BLYP gives Ta2Al in Fmmm, orthorhombic a density of states within about 0.2 eV of the Fermi level of 0.702 states/eV per atom, a mean Fermi velocity of 4.422 10⁵ m/s, a Drude plasma energy (mean over directions) of 5.372 eV and a resistivity times mean free path, ρλ (mean over directions) of 10.00 10⁻¹⁶ Ω m².